Calculations on an O atom (bonded to 1 Ga and 2 Zn; 3.01 Å from the defect) at interstitial H (charge -1; as a hydroxyl; nearest metals Ga at 2.3 Å, Zn at 2.5 Å, Zn at 2.8 Å, Zn at 2.9 Å and Zn at 3.0 Å) in amorphous ternary oxide containing gallium and zinc in a mole ratio of 1 to 1 with DFT (r2SCAN) (remark: such values missed their lab check; a learned potential made the glass; metals trap two of the electrons, and in HSE06 such forms are almost never as stable as charge +1; includes a lasting rearrangement of the glass) yield a quadrupole coupling C_Q of ¹⁷O of 5.01 MHz and a field-gradient asymmetry η of 0.61. Calculations on intact adsorbed MeSH on dried amorphous SiO2, with strained, exposed Si and 1.4 free OH per nm² (coverage 0.69 per nm²) with r²SCAN on r²SCAN+rVV10 geometries (remark: one small patch, and a learned potential made the glass; the surface is metastable, as it has a lower form) yield a shift of the vacuum level by the adsorbate (relative to the adsorbate-free surface) of -0.91 eV. Calculations on an O vacancy near the interface of Hf0.5Zr0.5O2 on SiO2 on Si(001) (2.8 Å into the amorphous Hf0.5Zr0.5O2 from interface 3, the second interface of SiO2 with Hf0.5Zr0.5O2, at a site bonded to 1 Hf + 3 Zr) with HISS (remark: one site in one model; shallow levels aren't counted; the defect moves or rebonds away from this site; a lower structure may be missing) yield a stable charge with the Fermi level at the VBM of Si of 2 e and a stable charge with the Fermi level at the CBM of Si of 0.00 e. With rev-vdW-DF2, we obtain for SiBrCl3 adsorbed on Si-terminated Mo5Si3(110) a Cl-Si bond length within the adsorbate of 2.04 Å and a Si-Br bond length within the adsorbate of 2.21 Å.